{"compound": "Zr2AuIn2", "space_group": "Pmm2", "method": "r²SCAN", "volume [Å3/atom]": 22.4}
{"compound": "triclinic GeSb2Se6", "space_group": "#1", "method": "r²SCAN+rVV10", "volume [Å3/atom]": 27.2}
{"compound": "triclinic ordered Hf4.5Zr2.5GeO16", "space_group": "#1", "method": "HSE", "volume [Å3/atom]": 11.0}
{"compound": "ScSbF6", "space_group": "Pc", "method": "r²SCAN+rVV10", "volume [Å3/atom]": 13.4}
{"compound": "triclinic SnFeBa", "space_group": "#2", "method": "r²SCAN", "volume [Å3/atom]": 30.3}
{"compound": "Cu2MoO4(O2)", "space_group": "P2/c", "method": "r²SCAN", "volume [Å3/atom]": 13.4}
{"compound": "triclinic Nb2HfO5", "space_group": "#2", "method": "r²SCAN", "volume [Å3/atom]": 14.0}
{"compound": "monoclinic MgAgLaSe3", "space_group": "#7", "method": "r²SCAN+rVV10", "volume [Å3/atom]": 25.0}
{"compound": "monoclinic Cr2In2O7", "space_group": "#9", "method": "r²SCAN", "volume [Å3/atom]": 10.8}
{"compound": "monoclinic TaMgO3", "space_group": "#14", "method": "r²SCAN", "volume [Å3/atom]": 11.0}
{"compound": "NaLi3Sr2S4", "space_group": "P3m1", "method": "r²SCAN+rVV10", "volume [Å3/atom]": 21.4}
{"compound": "orthorhombic Pb5NiHo", "space_group": "#51", "method": "r²SCAN", "volume [Å3/atom]": 27.4}
{"compound": "hexagonal rubidium acetylide", "space_group": "#189", "method": "r²SCAN", "volume [Å3/atom]": 27.4}
{"compound": "Ca2RhO5", "space_group": "Pnma", "method": "r²SCAN", "volume [Å3/atom]": 12.1}
{"compound": "Co6Ga", "space_group": "R-3", "method": "r²SCAN", "volume [Å3/atom]": 11.2}
{"compound": "triclinic Mo2O4H", "space_group": "#1", "method": "r²SCAN+U", "volume [Å3/atom]": 10.5}
{"compound": "triclinic Al4CoFe3", "space_group": "#1", "method": "r²SCAN", "volume [Å3/atom]": 12.6}
{"compound": "orthorhombic CrV2H6", "space_group": "#71", "method": "GGA-PBEsol", "volume [Å3/atom]": 5.9}
{"compound": "orthorhombic CoCrThYSi4", "space_group": "#59", "method": "r²SCAN", "volume [Å3/atom]": 17.5}
{"compound": "orthorhombic Mn2C", "space_group": "#58", "method": "r²SCAN", "volume [Å3/atom]": 10.6}
{"compound": "triclinic Ga6B", "space_group": "#1", "method": "r²SCAN", "volume [Å3/atom]": 17.6}
{"compound": "orthorhombic Cu2SrBaS3", "space_group": "#62", "method": "r²SCAN", "volume [Å3/atom]": 22.3}
{"compound": "Ti6CrFe5N2", "space_group": "P4mm", "method": "r²SCAN", "volume [Å3/atom]": 12.4}
{"compound": "tetragonal W2Nb2Cr5O18", "space_group": "#102", "method": "r²SCAN+U", "volume [Å3/atom]": 10.7}